First-principles data

An O atom (bonded to 1 In, 2 Ga and 1 Zn; 3.66 Å from the defect) at interstitial H (charge -1; as H on metal; nearest metals Zn at 1.6 Å, Ga at 1.7 Å, Zn at 3.0 Å, Zn at 3.2 Å and Ga at 3.3 Å) in a-InGaZnO4 was studied in HSE06 on r²SCAN geometries (remark: such values missed their lab check; a learned potential made the glass; usually not the lowest form at this charge), where its ¹⁷O NMR quadrupolar coupling parameter C_Q equals -3.29 MHz.